sodium telluride (NaTe) (P6_3/mmc)
functional: r2SCAN+rVV10
density: 3.95 g/cm³
energy above the convex hull of competing phases: 36 meV atom⁻¹
E_coh: 2.63 eV atom⁻¹
electronic DOS g(EF): 0.43 per eV per atom